Computed values

Compound  Symmetry  Functional  Calculated excess of the smallest direct bandgap over the fundamental bandgap at the DD-RSH-CAM level [eV]
KInS2  R-3m  DD-RSH-CAM with spin-orbit coupling  0.18
Li2TeI6  P-31m  DD-RSH-CAM with spin-orbit coupling  0.00